CoFePd3Ni3 (#99) by DFT (r2SCAN) → calculated VBM–CBM gap 0.00 eV
AgCu6 (11-20) surface (#148), 6.8 Å thick by DFT (r2SCAN) → calculated VBM–CBM gap 0.00 eV
Fe2Ni3Cu (#123) by hybrid DFT (HSE06) → calculated VBM–CBM gap 0.00 eV
TiTaNbRu3 (P4mm), (110) surface, 6.5 Å film by hybrid DFT (HSE06) → calculated VBM–CBM gap 0.00 eV
Hf3C2 (#12) by DFT (r2SCAN) → calculated VBM–CBM gap 0.00 eV
high-pressure uranic oxide by hybrid DFT (HSE06) → calculated VBM–CBM gap 4.02 eV; vs expt.: UO3 (phase not stated): band gap 2.3 eV
CuIn2AsTe2 (I-4m2), (100) surface, 6.5 Å film by DFT-PBEsol → calculated VBM–CBM gap 0.00 eV
SrMgZnGe2 (#119) by hybrid DFT (HSE06) → calculated VBM–CBM gap 0.00 eV